Computed values

crystal  space group  theory  remark  energy of mixing from CsPbBr3 and CsGeBr3 in the I4/mcm structure [meV/atom]
Cs2PbGeBr6  I4/m  WC  doubtful: it includes the strain energy of another functional's geometry  5.938